Formula, Case, Functional, Remark, Result
bare Ru(0001), "reaction HfCp2Cl2 → C10H9Cl2Hf* + H* (by C-H scission; HfCp2Cl2 = dichlorobis(cyclopentadienyl)hafnium) at a full inhibitor layer of aniline (bound by aniline → C6H6N* + ½ H2; 1.9 per nm²), 1.57 nm² cell", r2SCAN+rVV10, not checked against measurements, "E_TS − E(separated reactants) -0.57 eV; activation energy E_a referenced to the adsorbed state 0.49 eV; shift of the transition-state energy by the inhibitor, inhibited less uninhibited surface, each at its best site 1.53 eV; reaction energy with the products still adsorbed, referenced to the separated reactants -1.17 eV"
hydrogen-free a-SiOC containing 9 at.% carbon (Si42C10O64 cell), "reaction Si-C + H2 → Si-H + H-C of one molecule with one Si-C bond, lowest among the bonds of this kind examined", r2SCAN+rVV10, "barely checked against measurements; the glass is a bond-switching model; probably about 0.2 eV too low, to judge by coupled cluster on molecules", energy of the transition state with respect to the separated reactants (free molecule and glass) 1.45 eV
bare W(110), "reaction Mo(CO)6 → Mo(CO)5* + CO* at a full inhibitor layer of octylphosphonic acid (bound by OctPO3H2 → PC8H18O3* + ½ H2; 5.4 per nm²), 1.48 nm² cell", rev-vdW-DF2//r2SCAN+rVV10, "not checked against measurements; from a constrained structure, not a true saddle; the inhibitors move aside, over an unknown barrier", "E_TS − E(separated reactants) 8.82 eV; activation energy E_a referenced to the adsorbed state 9.30 eV; shift of the transition-state energy by the inhibitor, inhibited less uninhibited surface, each at its best site 13.67 eV"
amorphous TiO2 with 4.1 OH per nm², "reaction O-H* + HfCl4 → O-HfCl3* + HCl at a full inhibitor layer of butylphosphonic acid (bound by BuPO3H2 + OH* → PC4H10O3* + H2O; 3.4 per nm²), 1.46 nm² cell", HSE06-D3(BJ)//r2SCAN+rVV10, "not checked against measurements; a surface atom is drawn up, over an unknown barrier; from a constrained structure, not a true saddle; one patch of a glass that a learned potential made", "E_TS − E(separated reactants) 1.57 eV; activation energy E_a referenced to the adsorbed state 3.24 eV; shift of the transition-state energy by the inhibitor, inhibited less uninhibited surface, each at its best site 3.24 eV"
hydrogenated amorphous SiCN with 39 atomic percent hydrogen (simulated as Si36N22C28H54), "reaction Si-N + HF → Si-F + H-N of one molecule with one Si-N bond, averaged over 3 representative bonds", rev-vdW-DF2 on r2SCAN+rVV10 geometries, "barely checked against measurements; the glass is a bond-switching model; probably about 0.2 eV too low, to judge by coupled cluster on molecules; at some sites the attacked bond doesn't fully break; at some sites a higher saddle may lie on the way", energy of the transition state with respect to the separated reactants (free molecule and glass) 0.78 eV; activation barrier ΔE‡ referenced to the molecule's most stable precursor state at the bond 1.25 eV
SnF4(001) surface, "ligand transfer F* + Al(CH3)3 → CH3* + AlF(CH3)2, which hands CH3 to a top Sn atom (originally bonded to 6 F), 1.65 nm² surface cell", rev-vdW-DF2//r2SCAN+rVV10, r2SCAN+rVV10 missed its lab check on barriers; a higher saddle may lie on the way; a lower path may exist, "transition-state energy vs. reactants at infinite separation -0.24 eV; reverse barrier from the adsorbed products 2.74 eV; max_(i<j) (E_j − E_i) along the reaction path, including desorption 0.90 eV"
amorphous Zr2Al2O7 network, "reaction Al-O + NH3 → Al-NH2 + H-O of one molecule with one Al-O bond, lowest among the bonds of this kind examined", rev-vdW-DF2 on r2SCAN+rVV10 geometries, "barely checked against measurements; a learned potential made the glass; probably about 0.2 eV too low, to judge by coupled cluster on molecules; the search is unsure in glasses with a metal; the attacked bond doesn't fully break", energy of the transition state with respect to the separated reactants (free molecule and glass) 1.17 eV
a-Si3N4 surface bearing 4.3 NH2 groups and 4.3 NH groups per nm², "reaction [C2H2N3]* + HfCl4 → Cl* + [C2H2N3]HfCl3 at a full inhibitor layer of 1,2,4-triazole (bound by triazole + NH2* → C2H2N3* + NH3; 3.4 per nm²), less one molecule per cell,, 1.16 nm² supercell", optB88-vdW//r2SCAN+rVV10, "not checked against measurements; from a constrained structure, not a true saddle; its edge-sharing tetrahedra may be unusually reactive; one patch of a glass that a learned potential made; the slab has a lower form", E_TS − E(separated reactants) 0.23 eV; activation energy E_a referenced to the adsorbed state 2.24 eV
amorphous Al2SiO5 network, "reaction Si-O + HF → Si-F + H-O of one molecule with one Si-O bond, averaged over 2 representative bonds", rev-vdW-DF2 on r2SCAN+rVV10 geometries, "barely checked against measurements; a learned potential made the glass; probably about 0.2 eV too low, to judge by coupled cluster on molecules; the search is unsure in glasses with a metal; the molecule may have easier ways to react; at some sites it includes a lasting rearrangement of the glass", energy of the transition state with respect to the separated reactants (free molecule and glass) 0.98 eV
"methyl-terminated amorphous SiO2 with residual OH (2.8 Si-CH3 and 1.4 OH per nm²), a model of SiOCH", "reaction O-[C4H12NSi]* + MoO2Cl2 → O-MoOCl2(O[C4H12NSi])* at a full inhibitor layer of bis(dimethylamino)dimethylsilane (bound by SiMe2(NMe2)2 + H* → SiC4H12N* + C2H7N; 0.7 per nm²), 1.45 nm² supercell", r2SCAN+rVV10, "not checked against measurements; from a constrained structure, not a true saddle; one patch of a glass that a learned potential made; the slab may have a lower form", E_TS − E(separated reactants) 1.18 eV; activation energy E_a referenced to the adsorbed state 1.68 eV
bare TiN(100), "reaction HfCl4 → HfCl4* (between the inhibitors) at a full inhibitor layer of butanal (bound by butanal → C4H7O* + ½ H2; 5.6 per nm²), less one molecule per cell,, 1.78 nm² cell", rev-vdW-DF2//r2SCAN+rVV10, not checked against measurements; the top may be a constrained point on the way into the layer, E_TS − E(separated reactants) -0.08 eV; activation energy E_a referenced to the adsorbed state 0.18 eV
a-Al2O3 (7.2 OH/nm²), "reaction O-H* + MoO2Cl2 → O-MoO2Cl* + HCl at a full inhibitor layer of 2,2,6,6-tetramethyl-3,5-heptanedione (enol) (bound by Hthd + OH* → C11H19O2* + H2O; 1.8 per nm²), less one molecule per cell,, 1.11 nm² supercell", HSE06-D3(BJ)//r2SCAN+rVV10, not checked against measurements; one patch of a glass that a learned potential made; the slab has a lower form, "E_TS − E(separated reactants) -1.06 eV; activation energy E_a referenced to the adsorbed state 0.74 eV; reaction energy with the products still adsorbed, referenced to the separated reactants -1.43 eV; ΔE, separated reactants → separated products -1.01 eV"
amorphous HfSiO4, "reaction Hf-O + NH3 → Hf-NH2 + H-O of one molecule with one Hf-O bond, at one 2.11 Å bond picked as typical, with the attacked Hf bonded to 6 O, and the leaving O to 1 Si and 2 Hf at angles of 92° and 135° to the bond", r2SCAN on r2SCAN+rVV10 geometries, "barely checked against measurements; a learned potential made the glass; other bonds change too; probably about 0.2 eV too low, to judge by coupled cluster on molecules; the search is unsure in glasses with a metal; the attacked bond doesn't fully break", energy of the transition state with respect to the separated reactants (free molecule and glass) 1.83 eV; activation barrier ΔE‡ referenced to the molecule's most stable precursor state at the bond 1.93 eV
"native oxide of Co metal (wurtzite CoO(0001) model, 5.7 bridging OH groups per nm²)", "reaction O-H* + Ru(EtCp)2 → O-Ru(EtCp)* + EtCpH (Ru(EtCp)2 = bis(ethylcyclopentadienyl)ruthenium) at a full inhibitor layer of butanethiol (bound by BuSH + OH* → C4H9S* + H2O; 5.7 per nm²), less one molecule per cell,, 1.40 nm² supercell", rev-vdW-DF2//r2SCAN+rVV10, "not checked against measurements; a structure isn't fully relaxed; from a constrained structure, not a true saddle; this method nearly closes the oxide's gap", "E_TS − E(separated reactants) 5.39 eV; activation energy E_a referenced to the adsorbed state 5.92 eV; shift of the transition-state energy by the inhibitor, inhibited less uninhibited surface, each at its best site 4.35 eV"
amorphous HfO2 with 6.7 OH per nm², "reaction O-H* + Hf(NMe2)4 → O-Hf(NMe2)3* + HNMe2 (Hf(NMe2)4 = tetrakis(dimethylamido)hafnium) at a full inhibitor layer of aniline (bound by aniline + OH* → C6H6N* + H2O; 4.2 per nm²), less one molecule per cell,, 1.19 nm² cell", ωB97M-V//r2SCAN+rVV10, "not checked against measurements; a surface atom is drawn up, over an unknown barrier; an unconfirmed saddle; one patch of a glass that a learned potential made", "E_TS − E(separated reactants) 0.21 eV; activation energy E_a referenced to the adsorbed state 1.31 eV; shift of the transition-state energy by the inhibitor, inhibited less uninhibited surface, each at its best site 2.34 eV"
amorphous SiO2 containing one OH for every six silicon atoms (simulated as Si36O75H6), "reaction Si-O + HCl → Si-Cl + H-O of one molecule with one Si-O bond, attack on Si bonded to 4 O, cleaving one typical 1.64 Å bond to O that bridges 2 Si at 132°", rev-vdW-DF2 on r2SCAN+rVV10 geometries, "barely checked against measurements; the glass is a bond-switching model; probably about 0.2 eV too low, to judge by coupled cluster on molecules; the highest of 2 saddles; includes a lasting rearrangement of the glass", energy of the transition state with respect to the separated reactants (free molecule and glass) 1.72 eV
amorphous Si2N2O network, "reaction Si-O + HBr → Si-Br + H-O of one molecule with one Si-O bond, a single typical 1.63 Å bond between the attacked Si (bound to 2 O, 2 N) and the leaving O (bound to 2 Si, bond angle 135°)", PBE0-D3(BJ) on r2SCAN+rVV10 geometries, "barely checked against measurements; a learned potential made the glass; probably about 0.2 eV too low, to judge by coupled cluster on molecules; the highest of 2 saddles", energy of the transition state with respect to the separated reactants (free molecule and glass) 3.31 eV; activation barrier ΔE‡ referenced to the molecule's most stable precursor state at the bond 0.34 eV
amorphous WO3 with 4.1 OH/nm² (model of the native oxide on W), "reaction O-H* + MoCl5 → O-MoCl4* + HCl at a full inhibitor layer of (dimethylamino)trimethylsilane (bound by SiMe3(NMe2) + H* → SiC3H9* + C2H7N; 2.7 per nm²), 1.46 nm² supercell", r2SCAN+rVV10, "not checked against measurements; from a constrained structure, not a true saddle; may be too low, as electrons probably enter the slab's coarsely sampled conduction band; one patch of a glass that a learned potential made; the true top may be higher", "E_TS − E(separated reactants) 2.00 eV; activation energy E_a referenced to the adsorbed state 2.48 eV; shift of the transition-state energy by the inhibitor, inhibited less uninhibited surface, each at its best site 2.20 eV"
amorphous Y2Si2O7 network, "reaction Si-O + H2O → Si-OH + H-O of one molecule with one Si-O bond, averaged over 2 representative bonds", r2SCAN+rVV10, "barely checked against measurements; a learned potential made the glass; probably about 0.2 eV too low, to judge by coupled cluster on molecules; the search is unsure in glasses with a metal; many such bonds gave no path; the molecule may have easier ways to react; at some sites a higher saddle may lie on the way", energy of the transition state with respect to the separated reactants (free molecule and glass) 1.34 eV
"AlN(0001) with three OH and one H2O per four top-layer Al atoms, one on each", "etch step *Al + *OH + HF(g) → *Al-F + H2O(g) (HF turning OH into H2O), 1.00 nm² surface cell", ωB97M-V//r2SCAN+rVV10, "not checked against measurements; the polar slab has an unscreened field; the surface is metastable, as it has a lower form", transition-state energy vs. reactants at infinite separation -0.13 eV; reverse barrier from the adsorbed products 0.57 eV
"Cu2O(100) model of the Cu native oxide, with 5.6 bridging OH sites per nm²", "reaction MoCl5 → MoCl4* + Cl*, 1.43 nm² supercell", rev-vdW-DF2//r2SCAN+rVV10, r2SCAN+rVV10 missed its lab check on barriers; a lower path may exist; a spin crossing wasn't calculated, E_TS − E(separated reactants) -1.41 eV
"monoclinic ZrO2(-111), hydroxylated (4.5 bridging OH per nm²)", "reaction O-[C3H9Si]* + MoCl5 → O-MoCl4* + [C3H9Si]Cl at a full inhibitor layer of (dimethylamino)trimethylsilane (bound by SiMe3(NMe2) + H* → SiC3H9* + C2H7N; 3.0 per nm²), 1.33 nm² supercell", optB88-vdW//r2SCAN+rVV10, "not checked against measurements; a higher saddle may lie on the way; a surface atom is drawn up, over an unknown barrier; an unconfirmed saddle; other bonds change too", E_TS − E(separated reactants) 0.09 eV; activation energy E_a referenced to the adsorbed state 0.65 eV
non-crystalline SiOₓ of composition x = 1.5 (Si44O66 cell), "reaction Si-O + HF → Si-F + H-O of one molecule with one Si-O bond, at a typical bond of length 1.63 Å, where the Si under attack has 3 O and 1 Si neighbors and the departing O has 2 Si, at 137° to the bond", r2SCAN on r2SCAN+rVV10 geometries, "barely checked against measurements; the glass is a bond-switching model; probably about 0.2 eV too low, to judge by coupled cluster on molecules", energy of the transition state with respect to the separated reactants (free molecule and glass) 1.07 eV; activation barrier ΔE‡ referenced to the molecule's most stable precursor state at the bond 1.49 eV
bare Mo(110) surface, "reaction [C6H5N]H* + SiH2(NEt2)2 → [C6H5N]SiH2(NEt2)* + HNEt2 (SiH2(NEt2)2 = bis(diethylamino)silane) at a full inhibitor layer of aniline (bound by aniline → C6H6N* + ½ H2; 2.6 per nm²), 1.54 nm² supercell", rev-vdW-DF2//r2SCAN+rVV10, not checked against measurements; an unconfirmed saddle, E_TS − E(separated reactants) 0.92 eV; activation energy E_a referenced to the adsorbed state 1.60 eV
borophosphosilicate glass (BPSG) with 3 B and 2 P atoms per 14 Si atoms (Si28B6P4O75 cell), "reaction B-O + H2 → B-H + H-O of one molecule with one B-O bond, attack on the B of one BO3 unit, at a 1.36 Å bond selected for a low-lying product, leaving O shared by 1 B and 1 Si at an angle of 149°", r2SCAN+rVV10, "barely checked against measurements; the glass is a bond-switching model; probably about 0.2 eV too low, to judge by coupled cluster on molecules", energy of the transition state with respect to the separated reactants (free molecule and glass) 2.06 eV; activation barrier ΔE‡ referenced to the molecule's most stable precursor state at the bond 2.16 eV
bare Pt(111), "reaction HfCl4 → HfCl3* + Cl* at a full inhibitor layer of butanethiol (bound by BuSH → C4H9S* + ½ H2; 5.4 per nm²), less one molecule per cell,, 1.67 nm² cell", r2SCAN+rVV10, "not checked against measurements; the inhibitors move aside, over an unknown barrier; the top may be a constrained point on the way into the layer", "E_TS − E(separated reactants) -0.51 eV; shift of the transition-state energy by the inhibitor, inhibited less uninhibited surface, each at its best site 1.17 eV"
bare Cu(111) surface, "reaction [C5H9O2]* + HfCp(NMe2)3 → NMe2* + [C5H9O2]Hf(C5H5)(NMe2)2* (HfCp(NMe2)3 = (cyclopentadienyl)tris(dimethylamido)hafnium) at a full inhibitor layer of pivalic acid (bound by tBuCOOH → C5H9O2* + ½ H2; 3.4 per nm²), 1.48 nm² supercell", r2SCAN+rVV10, "not checked against measurements; a higher saddle may lie on the way; a surface atom is drawn up, over an unknown barrier; an unconfirmed saddle", E_TS − E(separated reactants) 1.74 eV; activation energy E_a referenced to the adsorbed state 2.36 eV